r2SCAN on HSE06 geometries gives Nb on Zr's site next to interstitial F in monoclinic ZrO2 (P21/c) (charge +1, spin 1/2, about C1 symmetry, nucleus: O with 3 Zr at 2.07 to 2.17 Å and 1 O at 2.25 Å, 2.25 Å from the atom with the most spin) (remark: a lower, rearranged state exists; in a test radical the isotropic part was over 25% off the all-electron value) a Fermi contact hyperfine coupling a_iso of ¹⁷O of -54.2 MHz and a ¹⁷O anisotropic HFCC A_aniso (A∥ = A_iso + 2A_aniso) of -32.6 MHz.

DD-PBE0 on HSE06 geometries gives the complex formed by substitutional F on the O site and substitutional Ti on the Hf site in baddeleyite-type HfO2 (charge 0, spin 1/2, on the O site with 3 Hf at a mean 2.08 Å, about C1 symmetry, nucleus: O with 1 Ti at 2.12 Å and 3 Hf at 2.12 to 2.22 Å, 2.12 Å from the atom with the most spin) a Fermi contact hyperfine coupling a_iso of ¹⁷O of 2.21 MHz, a ¹⁷O anisotropic HFCC A_aniso (A∥ = A_iso + 2A_aniso) of -1.48 MHz, an e²qQ/h for ¹⁷O of -1.02 MHz and a spin-up minus spin-down electron count in the atom's Voronoi cell of 0.010 electrons.

r2SCAN on HSE06 geometries gives the complex formed by substitutional C on the O site and substitutional Mg on the Ga site in beta-Ga2O3 (charge 0, spin 1/2, on the O site with 3 Ga at a mean 1.91 Å and the Ga site with 6 O at a mean 2.00 Å, about C1 symmetry, nucleus: O with 3 Ga at 1.82 to 2.00 Å, 2.74 Å from the atom with the most spin) (remark: in a test radical the isotropic part was over 25% off the all-electron value) a Fermi contact hyperfine coupling a_iso of ¹⁷O of -22.7 MHz and a ¹⁷O anisotropic HFCC A_aniso (A∥ = A_iso + 2A_aniso) of -4.81 MHz.

r2SCAN on HSE06 geometries gives Ca on Al's site next to a vacancy of O in α-Al2O3 (R-3c) (charge +2, spin 1/2, about C1 symmetry, nucleus: O with 4 Al at 1.87 to 2.01 Å, 2.52 Å from the atom with the most spin) (remark: in a test radical the isotropic part was over 25% off the all-electron value) a Fermi contact hyperfine coupling a_iso of ¹⁷O of -19.1 MHz and a ¹⁷O anisotropic HFCC A_aniso (A∥ = A_iso + 2A_aniso) of -21.2 MHz.

DD-PBE0 on HSE06 geometries predicts that the complex formed by substitutional Hf on the Y site and substitutional N on the O site in cubic Y2O3 (charge +1, spin 1/2, on the Y site with 6 O at a mean 2.28 Å, about C1 symmetry, nucleus: O with 4 Y at 2.21 to 2.34 Å, 4.66 Å from the atom with the most spin) has a Fermi contact hyperfine coupling a_iso of ¹⁷O of -4.93 MHz, a ¹⁷O anisotropic HFCC A_aniso (A∥ = A_iso + 2A_aniso) of -2.07 MHz, an e²qQ/h for ¹⁷O of -0.83 MHz and a spin-up minus spin-down electron count in the atom's Voronoi cell of 0.011 electrons.

PBEsol on HSE06 geometries predicts that substitutional Ir on the Zn site in wurtzite ZnO (charge +1, spin 1, about Cs symmetry, nucleus: O with 3 Zn at 1.96 to 2.04 Å and 1 Ir at 2.01 Å, 2.01 Å from the atom with the most spin, mean of 2 alike) has a Fermi contact hyperfine coupling a_iso of ¹⁷O of -15.3 MHz, a ¹⁷O anisotropic HFCC A_aniso (A∥ = A_iso + 2A_aniso) of 5.86 MHz and a spin-up minus spin-down electron count in the atom's Voronoi cell of 0.157 electrons.

DD-PBE0 on HSE06 geometries gives the complex formed by substitutional Sn on the Si site and substitutional Sn on the Si site in alpha-quartz SiO2 (P3221) (charge -1, spin 1/2, about C1 symmetry, nucleus: O with 1 Si at 1.59 Å and 1 Sn at 1.95 Å, 3.57 Å from the atom with the most spin) (remark: a lower, rearranged state exists) a Fermi contact hyperfine coupling a_iso of ¹⁷O of -85.3 MHz, a ¹⁷O anisotropic HFCC A_aniso (A∥ = A_iso + 2A_aniso) of -6.03 MHz, an e²qQ/h for ¹⁷O of -5.24 MHz and a spin-up minus spin-down electron count in the atom's Voronoi cell of 0.059 electrons.

PBEsol on HSE06 geometries gives the complex formed by substitutional C on the O site and substitutional W on the Hf site in Hf1 O4 Zr1 (Pc) (polar orthorhombic phase, Hf and Zr in alternate (001) planes, charge +1, spin 1/2, on the O site with 2 Hf and 1 Zr at a mean 2.11 Å, about C1 symmetry, nucleus: O with 2 Hf at 2.03 to 2.17 Å and 1 Zr at 2.15 Å, 2.7 Å from the atom with the most spin) (remark: this charge is never the stable one) a Fermi contact hyperfine coupling a_iso of ¹⁷O of -7.84 MHz, a ¹⁷O anisotropic HFCC A_aniso (A∥ = A_iso + 2A_aniso) of -4.56 MHz, an e²qQ/h for ¹⁷O of 1.55 MHz and a spin-up minus spin-down electron count in the atom's Voronoi cell of 0.029 electrons.

DD-PBE0 on HSE06 geometries predicts that the complex formed by substitutional Ge on the La site and substitutional Ge on the La site in hexagonal La2O3 (P-3m1) (charge -1, spin 1/2, about C1 symmetry, nucleus: O with 4 La at 2.30 to 2.56 Å, part of the defect, 3.38 Å from the atom with the most spin) (remark: this charge is never the stable one) has a Fermi contact hyperfine coupling a_iso of ¹⁷O of -0.29 MHz, a ¹⁷O anisotropic HFCC A_aniso (A∥ = A_iso + 2A_aniso) of -0.22 MHz, an e²qQ/h for ¹⁷O of -1.10 MHz and a spin-up minus spin-down electron count in the atom's Voronoi cell of 0.000 electrons.